Calculated properties

Compound & Space group & Case & Method & Result \\
\hline
SnNbHf2S8 & P2/m, no. 10 & -2% uniaxial strain along [001] & r2SCAN+D3(BJ) & DOS within ~0.4 eV of E_F 0.268 states/eV per atom; E_strain 3.656 meV/atom; uniaxial stress (tension positive) -2.668 GPa \\
Ag12PtNi & P-1, no. 2 & - & HSE06 hybrid DFT & formation enthalpy 0.1 eV/atom \\
Zr5Sc & Cm, no. 8 & - & r2SCAN-L & DOS within ~0.2 eV of E_F 0.797 states/eV per atom \\
ordered CsMgZn3As1.5P1.5 & Fmm2, no. 42 & Fmm2 order with 57% unlike pairs & r2SCAN meta-GGA & formation enthalpy -0.5 eV/atom \\